Calculated properties

rhombohedral LaZrN₂ (R-3m) | DFT-PBEsol | electronic density of states near the Fermi level (within about 0.2 eV) 0.267 states/eV per atom | average Fermi velocity 7.410 10⁵ m/s
orthorhombic BaSi₂ (Pnma), (100)-plane biaxial strain: +3.6%, cell clamped out of plane | DFT (r2SCAN) | conduction-band effective mass 0.46 m_e
CsNa2TaSe3O (Cm), at 3 GPa | evGW0@r2SCAN | computed band gap Eg 4.72 eV
trigonal Hf₉Ta₂NbO₃ (P-3m1), -0.75% [0001] uniaxial strain | DFT (r2SCAN) | volume 17.3 Å³/atom
trigonal RaSb₂O₆ (P-31m), +1.5% isotropic strain within the (0001) plane | hybrid DFT (HSE06) | ε⊥ (normal to the (0001) plane) -1.316 %
tetragonal SrAu₂Ga₂ (P4/nmm) | DFT (r2SCAN) | cell length a 4.514 Å | lattice parameter c 10.49 Å | density 9.650 g/cc | ⟨dNN⟩ 2.766 Å | minimum first-shell distance around Au 2.575 Å | maximum distance from Au to its first-shell neighbors 2.630 Å
trigonal ordered CdS₀.₂₅Se₀.₇₅ (P3m1) | DFT (LDA) | computed band gap Eg 0.41 eV
CaNbVO6 (Cm), +4.5% shear strain between [010] and [100] | r2SCAN+rVV10 | lowest photon energy hν with α ≥ 10 μm⁻¹ 3.065 eV | power reflection coefficient at 589 nm 17.15 % | n at 589 nm 2.413 | extinction coefficient κ (λ = 589 nm) 0.000 | n at 193 nm 2.045 | extinction coefficient κ (λ = 193 nm) 1.260
PuIn2 (P6/mmm) | DFT-PBEsol (remark: not the ground state) | volume 24.1 Å³/atom
trigonal SrTiV₂O₈ (P-3), constrained to the SrGeV₂O₈ lattice | HSEsol | computed band gap Eg 4.23 eV
Y3IrCuNiAl3 (P-6) | DFT (r2SCAN) | computed band gap Eg 0.00 eV
HfCuIr2Co2Al2 (P-4m2), -3% biaxial strain in the (001) plane | vdW-DF3-opt2 | electronic density of states near the Fermi level (within about 0.2 eV) 0.477 states/eV per atom